Simulation summary

formula; case; functional; remark; result
gas-phase ligand exchange TiCpCl3 + AlH3 → TiHCpCl2 + AlH2Cl; -; r2SCAN-D4//ωB97X-D3(BJ); not checked against measurements; reaction enthalpy at 298 K -3.4 kJ/mol
gas-phase reaction MoH2Cp2 → MoCp2 + H2; -; RPBE//PBE0-D3(BJ); not checked against measurements; reaction enthalpy at 298 K 93.6 kJ/mol
the gas-phase reaction Sc(MeCp)3 + HF → Sc(MeCp)2F + MeCpH; -; CCSD(T)//PBE0-D3(BJ); not checked against measurements; reaction enthalpy at 298 K -101.2 kJ/mol
gas-phase reaction Zn(C2H5)(hfac) → ZnH(hfac) + C2H4; hfac: hexafluoroacetylacetonate; optB88-vdW//PBE0-D3(BJ); the same calculation in ωB97M-V missed its lab check; reaction enthalpy at 298 K 95.7 kJ/mol
gas-phase reaction SiCl3(CH2CH2CH3) + B(OH)(OSiH3)2 → SiCl2(CH2CH2CH3)(OB(OSiH3)2) + HCl; "second reactant: a molecular model of boron's hydroxyl; surface modeled: silica"; r2SCAN-D4//ωB97X-D3(BJ); not checked against measurements; reaction enthalpy at 298 K -17.2 kJ/mol
gas-phase conversion of MoO2I2 to MoO2(HCOO)I via protonolysis by HCOOH with release of HI; -; CCSD(T)//ωB97X-D3(BJ); the same calculation in ωB97M-V missed its lab check on transition metals' reaction enthalpies; reaction enthalpy at 298 K 25.9 kJ/mol
gas-phase ligand-exchange reaction TaBr5 + Zn(C2H5)2 → Ta(C2H5)Br4 + Zn(C2H5)Br; -; PBE0-D3(BJ)//ωB97X-D3(BJ); not checked against measurements; reaction enthalpy at 298 K -57.0 kJ/mol
gas-phase reaction Hf(MeCp)2(CH3)2 + Si(NH2)4 → Hf(NHSi(NH2)3)(MeCp)(CH3)2 + MeCpH; "second reactant: a molecular model of an amino group; surface modeled: silicon nitride; MeCpH: 1-methylcyclopentadiene"; ωB97M-V//ωB97X-D3(BJ); "not checked against measurements; the new group bends back onto the metal, which a surface may not allow"; "reaction enthalpy at 298 K 41.9 kJ/mol; Gibbs energy of reaction at 100 °C and 1 bar 31.6 kJ/mol; Gibbs energy of reaction at 200 °C and 1 bar 29.8 kJ/mol; Gibbs energy of reaction at 300 °C and 1 bar 28.3 kJ/mol; Gibbs energy of reaction at 400 °C and 1 bar 27.0 kJ/mol"
gas-phase reaction Al(CH3CH(CH3)O)(CH3)2 + SiH(OSiH3)3 → AlH(CH3CH(CH3)O)(CH3) + Si(CH3)(OSiH3)3; "second reactant: a molecular model of a hydride; surface modeled: silica"; CCSD(T)//ωB97X-D3(BJ); not checked against measurements; reaction enthalpy at 298 K -12.1 kJ/mol
gas-phase reaction Al(CH3CH(CH2)CH3)2(Me-amd) → Al(CH3NC(CH2)NCH3)(CH3CH(CH2)CH3) + CH3CH(CH3)CH3; Me-amd: N,N'-dimethylacetamidinate; ωB97M(2)//PBE0-D3(BJ); not checked against measurements; reaction enthalpy at 298 K 130.1 kJ/mol
gas-phase reaction GeH3(OH) → GeH2 + H2O; -; ωB97M-V//PBE0-D3(BJ); not checked against measurements; "reaction enthalpy at 298 K 157.5 kJ/mol; Gibbs energy of reaction at 298 K and 1 bar 117 kJ/mol; Gibbs energy of reaction at 500 K and 1 bar 89 kJ/mol; Gibbs energy of reaction at 700 K and 1 bar 62 kJ/mol"
formation of CuH(NH2)Cl from CuCl and NH3 by gas-phase oxidative addition; -; PBE0-D3(BJ)//ωB97X-D3(BJ); "the same calculation in ωB97M-V missed its lab check on transition metals' reaction enthalpies; a species has a lower, rearranged form; a species is a high-lying triplet, not what would really form"; reaction enthalpy at 298 K 183.1 kJ/mol
gas-phase ligand-exchange reaction Al(CH3)2Cl + AlH3 → AlH(CH3)2 + AlH2Cl; -; PW6B95-D3(BJ)//ωB97X-D3(BJ); not checked against measurements; reaction enthalpy at 298 K 9.0 kJ/mol
gas-phase reaction TaCl4(NHtBu) → TaCl4(NH2) + Me2C=CH2; -; ωB97M-V//PBE0-D3(BJ); not checked against measurements; "reaction enthalpy at 298 K 61.5 kJ/mol; Gibbs energy of reaction at 298 K and 1 bar 10 kJ/mol; Gibbs energy of reaction at 500 K and 1 bar -27 kJ/mol; Gibbs energy of reaction at 700 K and 1 bar -64 kJ/mol"
the gas-phase reaction HfCl4 + Si(NH2)3 → HfCl3 + SiCl(NH2)3; "second reactant: a molecular model of a K centre, which is a threefold Si with an unpaired electron; surface modeled: silicon nitride"; ωB97M-V//ωB97X-D3(BJ); "not checked against measurements; the pair has a much lower bound form, so the molecule may stay on the site instead; strong spin-orbit coupling is left out"; "reaction enthalpy at 298 K -11.8 kJ/mol; Gibbs energy of reaction at 100 °C and 1 bar -12.3 kJ/mol; Gibbs energy of reaction at 200 °C and 1 bar -12.5 kJ/mol; Gibbs energy of reaction at 300 °C and 1 bar -12.7 kJ/mol; Gibbs energy of reaction at 400 °C and 1 bar -12.8 kJ/mol"
the gas-phase ligand exchange MoCl4 + SiH2I2 → MoCl3I + SiH2ClI; -; ωB97M-V//ωB97X-D3(BJ); not checked against measurements; "reaction enthalpy at 298 K -19.6 kJ/mol; Gibbs energy of reaction at 100 °C and 1 bar -24.7 kJ/mol; Gibbs energy of reaction at 200 °C and 1 bar -26.0 kJ/mol; Gibbs energy of reaction at 300 °C and 1 bar -27.3 kJ/mol; Gibbs energy of reaction at 400 °C and 1 bar -28.5 kJ/mol"
gas-phase reaction GaH2(nPr) → GaH3 + propene; -; r2SCAN-D4//PBE0-D3(BJ); not checked against measurements; reaction enthalpy at 298 K 104.5 kJ/mol
insertion reaction AlF3 + SiF2 → Al(SiF3)F2 in the gas phase; -; r2SCAN-D4//ωB97X-D3(BJ); -; reaction enthalpy at 298 K -125.9 kJ/mol
gas-phase ligand exchange Mo(CH2CHCH2)Cp(CO)2 + AlCl3 → MoCpCl(CO)2 + Al(CH2CHCH2)Cl2; -; PBE0-D3(BJ)//ωB97X-D3(BJ); not checked against measurements; reaction enthalpy at 298 K 156.6 kJ/mol
gas-phase reaction Al(CH3)3 + cyclo[CH2SiH2CH2SiH2] → Al(CH2SiH2CH2SiH2CH3)(CH3)2; "second reactant: a molecular model of a carbosilane ring of two Si; surface modeled: a low-k organosilicate"; PBE0-D3(BJ)//ωB97X-D3(BJ); "not checked against measurements; the new group bends back onto the metal, which a surface may not allow"; reaction enthalpy at 298 K -120.4 kJ/mol
gas-phase reaction La(NEtMe)3 + NH3 → La(NH2)(NEtMe)2 + HNEtMe; -; ωB97M(2)//PBE0-D3(BJ); not checked against measurements; reaction enthalpy at 298 K -0.3 kJ/mol
gas-phase reaction Zr(N(CH3)2)4 + SiH3NHSiH3 → Zr(N(SiH3)2)(N(CH3)2)3 + HN(CH3)2; "second reactant: a molecular model of an imide bridge; surface modeled: silicon nitride"; r2SCAN-D4//ωB97X-D3(BJ); not checked against measurements; reaction enthalpy at 298 K -29.8 kJ/mol
gas-phase reaction GeBr4 + NH3 → GeBr3(NH2) + HBr; -; ωB97M-V//PBE0-D3(BJ); not checked against measurements; "reaction enthalpy at 298 K 48.0 kJ/mol; Gibbs energy of reaction at 298 K and 1 bar 41 kJ/mol; Gibbs energy of reaction at 500 K and 1 bar 36 kJ/mol; Gibbs energy of reaction at 700 K and 1 bar 29 kJ/mol"
gas-phase reaction ZnCl(NHiPr) → ZnHCl + HN=CMe2; -; PBE0-D3(BJ); not checked against measurements; "reaction enthalpy at 298 K 88.7 kJ/mol; reaction entropy at 298 K and 1 bar 152 J/(mol K)"
gas-phase reaction ZnCl(OEt) → ZnCl(OH) + C2H4; -; r2SCAN-D4//PBE0-D3(BJ); not checked against measurements; reaction enthalpy at 298 K 58.2 kJ/mol
gas-phase reaction Al(CH3CH(CH3)O)I2 → Al(CH3CHO)I2 + CH3; -; optB88-vdW//PBE0-D3(BJ); not checked against measurements; reaction enthalpy at 298 K 344.7 kJ/mol
the gas-phase reaction Al(EtCp)(CH3)2 → Al(CH3)2 + EtCp; -; r2SCAN+rVV10//PBE0-D3(BJ); not checked against measurements; reaction enthalpy at 298 K 311.0 kJ/mol
gas-phase reaction TiCp(NMe2)3 + HF → TiF(NMe2)3 + CpH; -; ωB97M(2)//PBE0-D3(BJ); not checked against measurements; reaction enthalpy at 298 K -41.3 kJ/mol
the gas-phase reaction AlMe2Cl + NH3 → AlMe2(NH2) + HCl; -; r2SCAN-D4//PBE0-D3(BJ); not checked against measurements; reaction enthalpy at 298 K 73.4 kJ/mol
gas-phase protolysis Ru(C2H5)Cp(CO)2 + HI → Ru(C2H5)I(CO)2 + CpH; -; PBE0-D3(BJ)//ωB97X-D3(BJ); the same calculation in ωB97M-V missed its lab check on transition metals' reaction enthalpies; reaction enthalpy at 298 K 68.9 kJ/mol
gas-phase reaction Al(iPr-amd)I2 → Al(iPr-amd)I + I; iPr-amd: N,N'-diisopropylacetamidinate; optB88-vdW//PBE0-D3(BJ); not checked against measurements; reaction enthalpy at 298 K 342.4 kJ/mol
the gas-phase reaction SiH(NMe2)3 + NH3 → Si(NH2)(NMe2)3 + H2; -; PBE0-D3(BJ); -; "reaction enthalpy at 298 K -50.0 kJ/mol; reaction entropy at 298 K and 1 bar -28 J/(mol K)"